Simulation summary

Compound  System  Theory  Remark  Result
HCOOH(ads) → COOH(ads) + H(ads) on Mo(321) at a Br precoverage of 6.3 nm⁻²  supercell area of 1.11 nm²  optB88-vdW//rev-vdW-DF2  not checked against measurements  reaction energy with each species adsorbed separately -0.55 eV
monoclinic zirconia  substitutional vanadium on the Zr site, spin-3/2 center with charge -2 and roughly C1 symmetry  r2SCAN on HSE06 geometries  -  integrated spin density summed over all O sites 0.26 electrons; integrated spin density summed over all V sites 2.61 electrons; integrated spin density summed over all Zr sites 0.13 electrons
low-cristobalite SiO₂(101) (single-silanol coverage: 4.9 nm⁻²)  band of the twist of CH2 bonded to C and O (mixed with the rock of CH3 bonded to C; 3 modes per cell) at the reacting site after the step O-H* + Hf(OEt)4 → O-Hf(OEt)3* + EtOH, 1.6 nm² surface cell  DFT (PBEsol)  not checked against measurements; the product may have lower forms  per-cell infrared absorption intensity for light polarized normal to the surface 0.8 km/mol
oxygen vacancy in amorphous mixed In–Hf oxide, metal ratio In:Hf = 5:1  averaged over 5 sites with 3 In neighbours around the O site, E_F at the CBM, relative to ½O₂  HSE06 hybrid DFT  a learned potential made the glass; not checked against measurements; some of its traps are shallow in r2SCAN, and may ionise in a larger cell  E_f (q = 0) 3.07 eV
NH₃ adsorbed on Al/Cu-terminated θ-CuAl₂ (101) slab  -  detailed balance with unit sticking on rev-vdW-DF2  this method missed its lab check on binding energies  desorption rate constant at 200 °C, log10(k/s⁻¹) 7.3; desorption rate constant at 300 °C, log10(k/s⁻¹) 8.7; desorption rate constant at 400 °C, log10(k/s⁻¹) 9.6
free monolayer of h-BN  one impact of a neutral 25 eV Ne atom, incident along the normal, aimed at a point 0.1 Å from the highest B atom, on a line that passes 0.10 Å from B at the top and 1.38 Å from N at the top, slab at 0 K, depths below the host's highest atom, negative above it  r2SCAN molecular dynamics  one trajectory, not a mean  slab kinetic energy at 0.8 fs 0.00 eV; slab kinetic energy at 5 fs 0.00 eV; slab kinetic energy at 9.3 fs 0.01 eV; slab kinetic energy at 14.5 fs 1.29 eV; slab kinetic energy at 16.4 fs 5.09 eV; slab kinetic energy at 34.2 fs 11.78 eV
amorphous mixed oxide of indium, gallium and zinc in the atomic proportions 2:3:1  In atom (neighbours O at 2.08, 2.12, 2.25 and 2.27 Å; H at 1.75 Å; nearest metal Ga at 3.28 Å; 1.75 Å from the defect) at an O vacancy with one H 2.9 Å away (charge -1; as H on metal; the missing O was bonded to 1 In and 2 Ga; the metals nearest to the vacant site are Ga at 1.4 Å, Ga at 1.6 Å, In at 2.2 Å, Ga at 2.8 Å and Ga at 3.5 Å)  r2SCAN meta-GGA  not checked against measurements; a learned potential made the glass; metals trap two of the electrons, and in HSE06 such forms are almost never as stable as charge +1; without the cell's charged background, about 0.2 eV higher per unit of positive charge; with the core hole its sign may differ  In 1s binding energy shift without final-state effects, relative to the In average in the defect-free film 0.10 eV; In 1s binding energy shift without final-state effects, relative to the same atom in the absence of the defect -0.36 eV
hydroxyl-terminated beta-Ga₂O₃ (010) surface carrying 5.8 OH/nm² at terminal sites and 5.8 OH/nm² at bridging sites  C atom (in C4H10Ga; bonded to 3 H and C; C-C 1.54 Å) of the adsorbed product of the step O-H* + GaEt3 → O-GaEt2* + C2H6, surface coverage 0.73 nm⁻²  r2SCAN+rVV10  the product may have lower forms  length of the C–H bond 1.09 Å; vertical position with respect to the top non-H surface atom prior to adsorption 1.6 Å
amorphous In-Zn oxide (In:Zn = 1:2)  Zn atom (bonded to 4 O; 3.83 Å from the defect) at an O vacancy (charge +2; the missing O was bonded to 3 In and 1 Zn; nearest metals In at 2.2 Å, Zn at 2.2 Å, In at 2.5 Å, In at 2.5 Å and Zn at 3.2 Å)  LAK on r2SCAN geometries  such values missed their lab check; a learned potential made the glass; includes a lasting rearrangement of the glass  ⁶⁷Zn quadrupolar coupling constant C_Q 21.2 MHz
bilayer of α-In2Se3-type In2S3 (fourfold side down) on α-In2Se3-type In2S3 (fourfold side up) midway between AcBbA BcCaB and AcBbA CaAbC stacking  under +4% biaxial strain, stacking listed bottom to top, anions in uppercase  r2SCAN+rVV10  not checked against measurements  total energy with respect to the AcBbA BcCaB configuration 28.97 meV per unit cell; perpendicular distance between facing atomic planes of neighbouring layers 3.109 Å
an O vacancy with added F near the interface of SiO2 on Si0.75Ge0.25(001) strained to Si  0.4 Å into the amorphous SiO2 from interface 1  HSE06 hybrid DFT  one site in one model; its depth differs with its charge; this method missed its lab check  thermodynamic charge transition level ε(+1/0) referenced to the Si₀.₇₅Ge₀.₂₅ valence band maximum 0.61 eV
the reaction Ru(C2H5)Cp(CO)2* → Ru(C2H5)(CO)2* + (Cp)* on Ru(0001) precovered with 10.1 H per nm²  1.59 nm² cell  r2SCAN+rVV10//rev-vdW-DF2  the same calculation in rev-vdW-DF2 missed its lab check on clean surfaces' barriers; the barrier may be too high, as the path starts above the reactants' lowest state; the search may have missed a lower arrangement of the layer; DFT didn't follow the whole path; the clean surface's value is doubtful  transition-state energy relative to that on the clean surface, both referenced to the gas phase 1.22 eV